Computed values

At the r²SCAN level, wurtzite gallium nitride (space group P63mc, hexagonal) shows an elastic Debye temperature of 638.0 K. In experiments on it, the Debye temperature is 600 K (298 K).
According to PBE, YGa3N4 (yttrium gallium nitride) (space group Pm-3m, cubic) (in the ScGa3N4 lattice) has an elastic Debye temperature of 664.2 K.
According to PBEsol, Sc2InAlN4 (scandium indium aluminum nitride) (space group P4/mmm, tetragonal) has an elastic Debye temperature of 749.4 K.
At the GFN1-xTB (tight binding) level, SnGe (tin germanide) (space group P63/mmc, hexagonal) (remark: doubtful: it relaxed to a cell whose proportions differ from the given one's by over 8%) shows an elastic Debye temperature of 244.1 K.
At the r²SCAN level, MnPtSb (space group F-43m) shows an elastic Debye temperature of 232.2 K.
At the r²SCAN level, GaScO3 (gallium scandium oxide) (space group R-3c, rhombohedral) shows an elastic Debye temperature of 591.4 K.
According to PBEsol, HfCoSi (hafnium cobalt silicide) (space group F-43m, cubic) has an elastic Debye temperature of 309.7 K.
At the PBEsol level, Mg2CdZnS4 (space group P3m1) shows an elastic Debye temperature of 292.1 K.
According to PBEsol, MnS (manganese(II) sulfide) (space group Cmc21, orthorhombic) has an elastic Debye temperature of 240.3 K. When MnS (Fm-3m) is measured, the Debye temperature is 299 K (diffraction, divalent-ion scattering factors, X-ray Debye-Waller factors).
At the PET-OMat-S+D3(BJ) (machine-learned potential) level, InGaAlAs3 (indium gallium aluminum arsenide) (space group Cm, monoclinic) shows an elastic Debye temperature of 292.5 K.
According to PBEsol, ScCu2InO4 (scandium copper indium oxide) (space group C2/m, monoclinic) has an elastic Debye temperature of 376.5 K.
According to PET-MAD-S 1.6 (machine-learned potential), In2AlP2Sb (space group Imm2, orthorhombic) has an elastic Debye temperature of 278.3 K.
At the PBEsol+U level, MgZnSe2 (magnesium zinc selenide) (space group P3m1, trigonal) shows an elastic Debye temperature of 244.9 K.
According to PET-OMat-S (machine-learned potential), In2Al3As2Sb3 (space group Cm, monoclinic) has an elastic Debye temperature of 253.6 K.
According to PBE, Hf2CN (space group P4/mmm, tetragonal) has an elastic Debye temperature of 552.7 K.
At the PBE level, intermetallic RhCo (space group P-6m2, hexagonal) shows an elastic Debye temperature of 463.1 K.